DFT results

Mn4AlC2As (P-6m2); PBEsol+DMFT; long-time d-shell moment in the paramagnet (maximum over sites) 1.573 μ_B; largest instantaneous d-shell moment m_inst 2.409 μ_B